DFT results

Q: What does DFT-PBEsol give for intermetallic DyHf2Zr (Pmm2, orthorhombic)?
A: The density of states within about 0.2 eV of the Fermi energy is 2.390 states/eV per atom, the average band velocity magnitude at E_F is 1.036 10⁵ m/s, the spin polarisation near the Fermi level is -63.18 % and the largest single-site spin moment (m_max) is 4.720 μ_B.